Calculated properties

- amorphous In-Ga-Zn oxide (In:Ga:Zn = 5:1:3), In atom (neighbours O at 2.09, 2.09, 2.10 and 2.14 Å; nearest metal In at 3.01 Å; 2.12 Å from the defect) at an O vacancy (charge +1; the missing O was bonded to 4 In; nearest metals In at 1.9 Å, In at 2.1 Å, In at 2.1 Å, In at 2.5 Å and Zn at 3.2 Å): r2SCAN meta-GGA (remark: not checked against measurements; a learned potential made the glass; the structure isn't a minimum in HSE06; it may ionize in a larger cell; this method's Ga and In couplings were 30 to 70% too small in two measured radicals; the isotropic part lacks core polarization; this form is never the stable one in HSE06) isotropic ¹¹⁵In hyperfine coupling 572 MHz, principal ¹¹⁵In hyperfine value (smallest in size) 540 MHz, principal ¹¹⁵In hyperfine value (middle in size) 542 MHz, principal ¹¹⁵In hyperfine value (largest in size) 634 MHz
- non-crystalline In-Zn oxide of metal composition In:Zn = 1:1, In atom (neighbours O at 2.08, 2.12, 2.19, 2.21, 2.37 and 2.61 Å; nearest metal Zn at 2.96 Å; 5.15 Å from the defect) at an O vacancy (charge +1; the missing O was bonded to 3 In and 1 Zn; nearest metals In at 2.1 Å, In at 2.5 Å, Zn at 2.6 Å, In at 2.9 Å and Zn at 3.4 Å): HSE06 on r2SCAN geometries (remark: not checked against measurements; a learned potential made the glass; it may ionize in a larger cell; this method's Ga and In couplings were 30 to 70% too small in two measured radicals; the isotropic part lacks core polarization; this form is never the stable one in HSE06) isotropic ¹¹⁵In hyperfine coupling 194 MHz, principal ¹¹⁵In hyperfine value (smallest in size) 188 MHz, principal ¹¹⁵In hyperfine value (middle in size) 189 MHz, principal ¹¹⁵In hyperfine value (largest in size) 204 MHz
- amorphous InGaZnO<sub>4</sub>, In atom (neighbours O at 2.08, 2.12, 2.12, 2.16 and 2.39 Å; nearest metal Zn at 3.25 Å; 2.48 Å from the defect) at an O vacancy (charge +1; the missing O was bonded to 1 In, 1 Ga and 1 Zn; nearest metals Ga at 1.9 Å, Zn at 2.3 Å, In at 2.5 Å, Zn at 3.2 Å and In at 3.4 Å): r2SCAN meta-GGA (remark: not checked against measurements; a learned potential made the glass; it may ionize in a larger cell; this method's Ga and In couplings were 30 to 70% too small in two measured radicals; the isotropic part lacks core polarization; this form is never the stable one in HSE06) isotropic ¹¹⁵In hyperfine coupling 259 MHz, principal ¹¹⁵In hyperfine value (smallest in size) 254 MHz, principal ¹¹⁵In hyperfine value (middle in size) 254 MHz, principal ¹¹⁵In hyperfine value (largest in size) 269 MHz
- a-InGaZnO (In:Ga:Zn = 2:3:1), In atom (neighbours O at 2.06, 2.17, 2.25 and 2.25 Å; nearest metal Zn at 2.94 Å; 3.85 Å from the defect) with the most spin in its sphere at an O vacancy holding one H (charge 0; as H on metal; the missing O was bonded to 1 In and 2 Ga; nearest metals In at 2.0 Å, Zn at 2.2 Å, In at 3.1 Å, Ga at 3.2 Å and Ga at 3.2 Å): r2SCAN meta-GGA (remark: not checked against measurements; a learned potential made the glass; this method's Ga and In couplings were 30 to 70% too small in two measured radicals; the isotropic part lacks core polarization; this form is never the stable one in HSE06) isotropic ¹¹⁵In hyperfine coupling 4311 MHz, principal ¹¹⁵In hyperfine value (smallest in size) 4224 MHz, principal ¹¹⁵In hyperfine value (middle in size) 4226 MHz, principal ¹¹⁵In hyperfine value (largest in size) 4484 MHz
- non-crystalline In-Ga oxide of metal composition In:Ga = 2:1, In atom (neighbours O at 1.95, 2.03, 2.04 and 2.07 Å; nearest metal In at 3.12 Å; 4.68 Å from the defect) at an O vacancy (charge +1; the missing O was bonded to 2 In and 1 Ga; nearest metals Ga at 1.9 Å, In at 2.0 Å, In at 2.7 Å, In at 3.3 Å and In at 3.5 Å): LAK on r2SCAN geometries (remark: not checked against measurements; a learned potential made the glass; it may ionize in a larger cell; the isotropic part lacks core polarization; this form is never the stable one in HSE06) isotropic ¹¹⁵In hyperfine coupling 46.0 MHz, principal ¹¹⁵In hyperfine value (smallest in size) 44.6 MHz, principal ¹¹⁵In hyperfine value (middle in size) 45.2 MHz, principal ¹¹⁵In hyperfine value (largest in size) 48.0 MHz
- amorphous In-Ga-Zn oxide (In:Ga:Zn = 1:3:2), In atom (neighbours O at 2.00, 2.05, 2.06 and 2.07 Å; nearest metal Zn at 2.79 Å; 4.63 Å from the defect) at an O vacancy (charge +1; the missing O was bonded to 2 In and 2 Zn; nearest metals In at 2.0 Å, Zn at 2.1 Å, Zn at 2.3 Å, In at 2.8 Å and Zn at 3.2 Å): r2SCAN meta-GGA (remark: not checked against measurements; a learned potential made the glass; this method's Ga and In couplings were 30 to 70% too small in two measured radicals; the isotropic part lacks core polarization; this form is never the stable one in HSE06) isotropic ¹¹⁵In hyperfine coupling 46.1 MHz, principal ¹¹⁵In hyperfine value (smallest in size) 44.6 MHz, principal ¹¹⁵In hyperfine value (middle in size) 44.8 MHz, principal ¹¹⁵In hyperfine value (largest in size) 49.1 MHz
- a-InGaZnO (In:Ga:Zn = 4:1:1), In atom (neighbours O at 2.09, 2.09, 2.11, 2.14 and 2.17 Å; nearest metal In at 3.14 Å; 2.36 Å from the defect) at an O vacancy (charge +1; the missing O was bonded to 3 In and 2 Zn; nearest metals In at 2.4 Å, Zn at 2.4 Å, In at 2.5 Å, Zn at 2.5 Å and In at 2.6 Å): LAK on r2SCAN geometries (remark: not checked against measurements; a learned potential made the glass; it may ionize in a larger cell; the isotropic part lacks core polarization; this form is never the stable one in HSE06) isotropic ¹¹⁵In hyperfine coupling 59.8 MHz, principal ¹¹⁵In hyperfine value (smallest in size) 56.4 MHz, principal ¹¹⁵In hyperfine value (middle in size) 56.7 MHz, principal ¹¹⁵In hyperfine value (largest in size) 66.2 MHz
- amorphous In-Ga-Zn oxide (In:Ga:Zn = 3:1:1), In atom (neighbours O at 2.08, 2.14, 2.21, 2.23, 2.26 and 2.35 Å; nearest metal Zn at 3.11 Å; 5.01 Å from the defect) at an O vacancy holding one H (charge 0; as H on metal; the missing O was bonded to 4 In; nearest metals In at 2.1 Å, In at 2.1 Å, In at 2.6 Å, In at 2.6 Å and In at 2.9 Å): r2SCAN meta-GGA (remark: not checked against measurements; a learned potential made the glass; it may ionize in a larger cell; this method's Ga and In couplings were 30 to 70% too small in two measured radicals; the isotropic part lacks core polarization; this form is never the stable one in HSE06) isotropic ¹¹⁵In hyperfine coupling 163 MHz, principal ¹¹⁵In hyperfine value (smallest in size) 161 MHz, principal ¹¹⁵In hyperfine value (middle in size) 161 MHz, principal ¹¹⁵In hyperfine value (largest in size) 167 MHz
- a-InGaZnO (In:Ga:Zn = 4:2:3), In atom (neighbours O at 2.04, 2.05, 2.07 and 2.08 Å; nearest metal Ga at 3.27 Å; 4.55 Å from the defect) at an O vacancy (charge +1; the missing O was bonded to 1 In, 1 Ga and 2 Zn; nearest metals Ga at 1.7 Å, Zn at 2.1 Å, Zn at 2.2 Å, In at 2.4 Å and Zn at 3.5 Å): HSE06 on r2SCAN geometries (remark: not checked against measurements; a learned potential made the glass; this method's Ga and In couplings were 30 to 70% too small in two measured radicals; the isotropic part lacks core polarization; this form is never the stable one in HSE06) isotropic ¹¹⁵In hyperfine coupling 89.0 MHz, principal ¹¹⁵In hyperfine value (smallest in size) 86.0 MHz, principal ¹¹⁵In hyperfine value (middle in size) 86.0 MHz, principal ¹¹⁵In hyperfine value (largest in size) 95.0 MHz
- amorphous In-Ga-Zn oxide (In:Ga:Zn = 3:2:1), In atom (neighbours O at 2.04, 2.07, 2.14 and 2.14 Å; H at 2.43 Å; nearest metal Ga at 3.25 Å; 2.43 Å from the defect) at interstitial H (charge 0; as H on metal; nearest metals Ga at 1.9 Å, In at 2.4 Å, In at 2.5 Å, In at 2.6 Å and Ga at 2.9 Å): r2SCAN meta-GGA (remark: a learned potential made the glass; this method's Ga and In couplings were 30 to 70% too small in two measured radicals; the isotropic part lacks core polarization; this form is never the stable one in HSE06) isotropic ¹¹⁵In hyperfine coupling -131 MHz, principal ¹¹⁵In hyperfine value (smallest in size) -130 MHz, principal ¹¹⁵In hyperfine value (middle in size) -131 MHz, principal ¹¹⁵In hyperfine value (largest in size) -132 MHz
- a-InGaZnO (In:Ga:Zn = 1:3:6), In atom (neighbours O at 2.04, 2.09, 2.13, 2.16 and 2.21 Å; nearest metal Ga at 2.99 Å; 4.52 Å from the defect) at an O vacancy (charge +1; the missing O was bonded to 4 Zn; nearest metals Zn at 1.8 Å, Zn at 2.1 Å, Zn at 2.7 Å, Zn at 2.8 Å and Ga at 3.5 Å): LAK on r2SCAN geometries (remark: not checked against measurements; a learned potential made the glass; the isotropic part lacks core polarization; this form is never the stable one in HSE06) isotropic ¹¹⁵In hyperfine coupling 100 MHz, principal ¹¹⁵In hyperfine value (smallest in size) 96.0 MHz, principal ¹¹⁵In hyperfine value (middle in size) 96.0 MHz, principal ¹¹⁵In hyperfine value (largest in size) 107 MHz
- a-InGaZnO (In:Ga:Zn = 5:1:6), metal with the most spin at an O vacancy (charge +1): HSE06 on r2SCAN geometries (remark: not checked against measurements; a learned potential made the glass; this method's Ga and In couplings were 30 to 70% too small in two measured radicals; the isotropic part lacks core polarization; such forms are almost never the stable ones; most sites may ionize in a larger cell) isotropic ¹¹⁵In hyperfine coupling (mean over 10 sites where that is In) 2954 MHz, isotropic ¹¹⁵In hyperfine coupling (lowest of 10 sites where that is In) 1511 MHz, isotropic ¹¹⁵In hyperfine coupling (highest of 10 sites where that is In) 4762 MHz, scatter (1σ) of the isotropic ¹¹⁵In hyperfine coupling (over 10 sites where that is In) 1016 MHz, isotropic ¹¹⁵In hyperfine coupling (mean over the 3 sites where it's bonded to 3 O) 3927 MHz, isotropic ¹¹⁵In hyperfine coupling (mean over the 6 sites where it's bonded to 4 O) 2408 MHz